With mBEEF, we obtain for the point defect Bi(Ta) in TiTaSn4 in I4/mcm (1/4 substitution) a density of states within about 0.4 eV of the Fermi level of 0.598 states/eV per atom. With PET-OMAD-S (machine-learned potential), we obtain for the (11-20) face of SrPt2Si in P6_222 (t_film = 7.2 Å) a surface energy of 1.45 J/m². Calculations on the (1 0 0) face of Nb5Bi in Cmmm (t_film = 4.6 Å) with r2SCAN+SOC (remark: doubtful: it includes the strain energy of another functional's geometry) yield a surface energy of 1.71 J/m². Calculations on the (0 0 1) face of La2Pd2Au3 in C2/m (t_film = 13.4 Å) with DFT (LDA) yield a density of states within about 0.2 eV of the Fermi level of 0.535 states/eV per atom. With SCAN+rVV10, we obtain for La2TeH4 in R-3m (remark: doubtful: it includes the strain energy of another functional's geometry) a formation energy of -1.03 eV per atom. Calculations on the (0001) face of CoPd in R-3m (t_film = 8.4 Å) with DFT (LDA) yield a work function of 5.29 eV. With hybrid DFT (HSE06), we obtain for the (0 1 0) face of TaIr5 in Cmmm (t_film = 17.4 Å) a density of states within about 0.2 eV of the Fermi level of 0.606 states/eV per atom. With optPBE-vdW, we obtain for Cs2KMoCl6 in Fm-3m a calculated band gap of 1.56 eV.